Cr4 Hf1 Ta3 (P4/mmm) by PET-OMat-S (machine-learned potential) => bulk modulus B 179 GPa
Ge4 Hf1 Nb4 Ti2 Zr1 (Amm2), under uniaxial strain of -1% in the [100] direction by DFT-r2SCAN => V/N 17.6 Å^3/atom
CoPtNi2 (I-4m2) by DFT-HSE06 => calculated VBM–CBM gap 0.00 eV
neptunium mononitride (P6₃/mmc) by DFT-HSE06 => calculated VBM–CBM gap 0.00 eV [experiment: NpN (phase not stated): band gap = 0 eV (metallic, no gap)]